Compound & Symmetry & Case & Theory & Result \\
\hline
CaTi$_2$O$_5$ & Pmmn, No. 59 & - & PBEsol & lowest optical phonon at the zone centre (negative if imaginary) 78.25 cm⁻¹; mean lattice thermal conductivity at 300 K 5.122 W/(m K); mean lattice thermal conductivity at 300 K with a single isotope of each element 5.155 W/(m K) \\
PbSnS$_2$ & R$\bar{3}$m, No. 166 & (0001) biaxial strain, ε = +0.5% & r2SCAN & lowest optical phonon at the zone centre (negative if imaginary) -59.07 cm⁻¹ \\
YPd$_2$CuGa$_2$ & P$\bar{3}$m1, No. 164 & - & PBEsol & lowest optical phonon at the zone centre (negative if imaginary) 62.30 cm⁻¹ \\
ordered Rb$_{0.5}$K$_{0.5}$O & C2/c, No. 15 & +2.25% axial strain in the [001] direction & LDA & lowest optical phonon at the zone centre (negative if imaginary) 71.71 cm⁻¹ \\